DFT results

We ran r²SCAN with HSE06 band edges + a polaron self-interaction correction on the Ca_Mg defect in MgAl2O4 spinel (No. 227) (remark: such peaks were too low in GaN) and found that its peak emission energy E_em for electron capture at charge +1 (if radiative) is 5.04 eV.

When the reaction Si-N + HBr → Si-Br + H-N of one molecule with one Si-N bond in SiN:H (Si-rich, amorphous, H content 13 at.%, model Si52N56H16) (one representative 1.75 Å bond, attacked Si coordinated by 1 H and 3 N, leaving N by 3 Si at 108° and 133° to that bond) is calculated with transition-state theory on r²SCAN+rVV10 (remark: not checked against measurements; the glass is a bond-switching model; may be several orders of magnitude too high; the highest of 2 saddles; no tunnelling or back reaction), the log10 of the first-order rate constant in s⁻¹ at 25 °C for a molecule adjacent to the bond is 5.6 and the log10 of the reaction rate per bond in s⁻¹ at 25 °C, in equilibrium with the gas at 1 bar is -33.4.